DFT results

1. NiWO₄ (P2₁/c): r²SCAN+U average Bader volume of Ni 8.9 Å³, average Bader volume of W 8.5 Å³, average Bader volume of O 12.0 Å³
2. Ni2ZnGa4 (R-3m): r2SCAN average Bader volume of Ni 14.2 Å³, average Bader volume of Zn 16.6 Å³, average Bader volume of Ga 15.9 Å³
3. SiSe₂F₅ (C2/m): r²SCAN+rVV10 average Bader volume of Si 2.3 Å³, average Bader volume of Se 25.2 Å³, average Bader volume of F 13.8 Å³
4. ScTiCoNi (F-43m): r2SCAN average Bader volume of Sc 10.1 Å³, average Bader volume of Ti 11.0 Å³, average Bader volume of Co 18.5 Å³, average Bader volume of Ni 18.6 Å³
5. C₈H₇NO₄ (P2₁/c): r²SCAN+rVV10 average Bader volume of C 9.5 Å³, average Bader volume of H 6.0 Å³, average Bader volume of O 15.9 Å³, average Bader volume of N 6.8 Å³
6. CdMnO₂Cl (P2₁/m): r²SCAN+U average Bader volume of Cd 16.2 Å³, average Bader volume of Mn 10.2 Å³, average Bader volume of O 14.4 Å³, average Bader volume of Cl 29.2 Å³
7. BaScSe₂F (P4/mmm): r2SCAN average Bader volume of Ba 26.8 Å³, average Bader volume of Sc 10.0 Å³, average Bader volume of Se 33.9 Å³, average Bader volume of F 15.0 Å³
8. Y₂MgF₈ (C2/m): r2SCAN average Bader volume of Y 11.9 Å³, average Bader volume of Mg 4.4 Å³, average Bader volume of F 14.2 Å³
9. Ba₂CdO₂Br₂ (C2/m): r²SCAN+rVV10 average Bader volume of Ba 26.2 Å³, average Bader volume of Cd 19.0 Å³, average Bader volume of O 16.2 Å³, average Bader volume of Br 37.2 Å³
10. CaFe2Si3 (Cmcm): r2SCAN average Bader volume of Ca 13.3 Å³, average Bader volume of Fe 12.9 Å³, average Bader volume of Si 16.4 Å³
11. Mg4AuSn (R-3m): r2SCAN average Bader volume of Mg 8.2 Å³, average Bader volume of Au 53.0 Å³, average Bader volume of Sn 56.9 Å³
12. Ti₄Mo₂C₃Sb₃ (C2/c): r2SCAN average Bader volume of Ti 9.5 Å³, average Bader volume of Mo 14.1 Å³, average Bader volume of C 12.5 Å³, average Bader volume of Sb 24.8 Å³
13. SrCa₃Ag (Cm): r2SCAN average Bader volume of Sr 28.8 Å³, average Bader volume of Ca 32.5 Å³, average Bader volume of Ag 64.7 Å³
14. YZrPSe (R3m): r2SCAN average Bader volume of Y 16.2 Å³, average Bader volume of Zr 14.4 Å³, average Bader volume of P 26.1 Å³, average Bader volume of Se 29.2 Å³
15. Ca₂NbIr₃ (P6₃/mmc): r2SCAN average Bader volume of Ca 12.3 Å³, average Bader volume of Nb 15.2 Å³, average Bader volume of Ir 23.9 Å³
16. K₃La₂CeS₆ (C2/m): r²SCAN+rVV10 average Bader volume of K 21.4 Å³, average Bader volume of La 21.4 Å³, average Bader volume of Ce 20.7 Å³, average Bader volume of S 35.6 Å³
17. SbP₂ (C2/m): r²SCAN+rVV10 average Bader volume of Sb 30.2 Å³, average Bader volume of P 22.0 Å³
18. Hf₄BiAsP₂ (P6̄m2): r2SCAN average Bader volume of Hf 14.2 Å³, average Bader volume of Bi 31.4 Å³, average Bader volume of As 25.7 Å³, average Bader volume of P 22.9 Å³
19. RaSn₂O₂(OH)₂ (P2₁/m): r²SCAN+rVV10 average Bader volume of Ra 29.1 Å³, average Bader volume of Sn 25.5 Å³, average Bader volume of O 16.5 Å³, average Bader volume of H 2.6 Å³
20. YPt₂B₂ (C2/c): r2SCAN average Bader volume of Y 14.5 Å³, average Bader volume of Pt 20.9 Å³, average Bader volume of B 8.0 Å³
21. Cu₆ZnSn (P6̄m2): r2SCAN average Bader volume of Cu 12.4 Å³, average Bader volume of Zn 12.6 Å³, average Bader volume of Sn 16.9 Å³
22. La₄Sn₂C (I4/mmm): r2SCAN average Bader volume of La 25.5 Å³, average Bader volume of Sn 51.0 Å³, average Bader volume of C 18.1 Å³
23. TlCdCl2F (P21/m): r²SCAN+rVV10 average Bader volume of Tl 31.3 Å³, average Bader volume of Cd 15.5 Å³, average Bader volume of Cl 29.1 Å³, average Bader volume of F 14.4 Å³
24. La₆YS₈ (Fm3̄m): r²SCAN+rVV10 average Bader volume of La 22.4 Å³, average Bader volume of Y 14.8 Å³, average Bader volume of S 30.6 Å³